Calculated properties

Q: What does HISS+SOC give for the (100) facet of tetragonal ordered Cd0.2Zn0.8Te in #82 (14.6 Å film)?
A: The electron affinity (EA) is 3.7 eV.

Task: estimate the HSE06 hybrid DFT result for the (010) surface of Pb5SSe2Te2 in Immm (9.3 Å film).
Answer: electron affinity (EA) 3.6 eV

Task: estimate the GGA-PBEsol result for a slab cut parallel to the (10-10) plane of PbSnS2 (about 8 Å thick ({211} on the underlying cubic axes), with Zn for the outermost Pb).
Answer: electron affinity (EA) 4.3 eV

Task: estimate the HISS result for the (11-20) facet of hexagonal lead monotelluride in #194 (13.5 Å film).
Answer: electron affinity (EA) 3.8 eV
As measured, PbTe (Fm-3m) has an electron affinity of 4.6 eV.

Task: estimate the HSE06 hybrid DFT result for a slab cut parallel to the (11-20) plane of SrAlSiH (about 8 Å thick, with Br for the outermost H).
Answer: electron affinity (EA) 3.5 eV

Q: What does r2SCAN meta-GGA give for the (100) facet of tetragonal Sn3Ge2Si in #119 (4.3 Å film, hydrogen-capped)?
A: The electron affinity (EA) is 3.2 eV.

Q: What does GGA-PBEsol give for the point defect N_O (1-fold site) in a sheet of zirconium tungstate (1 in 24)?
A: The electron affinity (EA) is 7.4 eV.

Q: What does r2SCAN meta-GGA give for the (100) facet of monoclinic BaMnAs2O8 in #12 (8.1 Å film) (remark: not the ground state)?
A: The electron affinity (EA) is 6.0 eV.

Q: What does HSE06 hybrid DFT give for the (11-20) facet of hexagonal CsIrS2 in #194 (7.5 Å film)?
A: The electron affinity (EA) is 2.0 eV.

Task: estimate the DFT-LDA result for the (001) facet of tetragonal NaMgSb in #129 (7.6 Å film).
Answer: electron affinity (EA) 2.2 eV

Task: estimate the HSEsol result for the (100) facet of tetragonal Cs2GeI4 in #139 (11.6 Å film).
Answer: electron affinity (EA) 3.6 eV

Q: What does optB86b-vdW give for a two-dimensional (2D) nanosheet of monoclinic HfS2Cl2 in #12 (1 layer)?
A: The electron affinity (EA) is 4.4 eV.

Task: estimate the HSE06 hybrid DFT result for the (010) facet of orthorhombic Ag3AuS2 in #72 (6.3 Å film).
Answer: electron affinity (EA) 2.8 eV

Task: estimate the WC result for the point defect v_Bi^{0} in a sheet of CaBi2S4 (28-atom cell) (remark: doubtful).
Answer: electron affinity (EA) 5.3 eV

Q: What does TM give for a two-dimensional (2D) nanosheet of trigonal FeC6Sn2N6 in #147 (2 layers) (remark: doubtful: the result may have an error that comes from the set-up or the analysis)?
A: The electron affinity (EA) is 2.2 eV.

Q: What does r2SCAN+rVV10 give for the (100) surface of YNiF5 in C2/c (8.1 Å film) (remark: not the ground state)?
A: The electron affinity (EA) is 4.9 eV.

Q: What does DFT-LDA give for the (11-20) facet of rhombohedral MgBiO3 in #148 (11.1 Å film)?
A: The electron affinity (EA) is 4.9 eV.

Q: What does r2SCAN meta-GGA give for the (110) surface of CsAlSe2 in Ama2 (8.3 Å film)?
A: The electron affinity (EA) is 2.4 eV.

Task: estimate the DFT-LDA result for a two-dimensional (2D) nanosheet of orthorhombic CaSn2S5 in #59 (3 layers).
Answer: electron affinity (EA) 5.3 eV

Task: estimate the HSEsol result for the (010) facet of monoclinic Cu2ZnSiSSe3 in #8 (15.4 Å film).
Answer: electron affinity (EA) 4.0 eV

Q: What does HSE12s give for the (010) facet of monoclinic Rb2HOCl in #11 (6.6 Å film)?
A: The electron affinity (EA) is 1.1 eV.

Q: What does r2SCAN+D3(BJ) give for a sheet of Pt4S2Se3Te3 (remark: doubtful)?
A: The electron affinity (EA) is 4.1 eV.

Q: What does DFT-LDA give for the (001) facet of monoclinic copper antimony disulphide in #15 (5.3 Å film)?
A: The electron affinity (EA) is 4.7 eV.
Experiment gives CuSbS2 (Pnma) an electron affinity of 3.43 eV (XPS).

Task: estimate the HSE06 hybrid DFT result for the (001) surface of CaSnF6 in Fm-3m (12.7 Å film).
Answer: electron affinity (EA) 3.5 eV